{"formula": "orthorhombic Ba₂SrTi₂O₇", "sg": "Cmmm", "xc": "HSE06 hybrid DFT", "energy of mixing from Sr3Ti2O7 and Ba3Ti2O7 in the I4/mmm structure [meV/atom]": 8.703}